DFT results

When tetragonal Pt$_{4}$Ti$_{2}$HfP$_{4}$ (space group I-42m) is calculated with PBE0-1/3+SOC, the theoretical direct band gap is 2.761 eV.